Crystal; Space group; System; Theory; Computed electronic band gap [eV]
W2Mo(001) surface; Fmmm; 20.0 Å film; GGA-PBE; 0.00